HSE06 hybrid DFT predicts that a lattice vacancy neighboring a substitutional Zn atom in diamond cubic elemental silicon (Fd-3m) (ground-state structure at each charge state q) (remark: the spin is unsure) has a shift of the defect formation energy on +1.5% hydrostatic volume change, q = -2, Fermi level pinned at the valence band maximum of 86 meV, an E_f(ε) − E_f(0) for charge state q = -2 with EF at the VBM, biaxial strain ε = +2% in the (001) plane, most favorable orientation of -258 meV and an E_form(ε = +1%) − E_form(ε = 0), uniaxial σ ∥ [110], q = -2, EF = EV, lowest-energy orientation of -76 meV.
HSE06 hybrid DFT gives a Ti vacancy neighboring a F atom occupying an O lattice site in anatase titanium(IV) oxide (I4_1/amd) (ground-state structure at each charge state q) (remark: an unsure charge correction; not checked against measurements) a shift of the defect formation energy on +1.5% hydrostatic volume change, q = -3, Fermi level pinned at the valence band maximum of -80 meV, a strain-induced shift in formation energy under +2% in-plane biaxial strain on (001), q = -3, EF = E_VBM of -633 meV and an E_form(ε = +1%) − E_form(ε = 0), uniaxial σ ∥ [100], q = -3, EF = EV, lowest-energy orientation of -119 meV.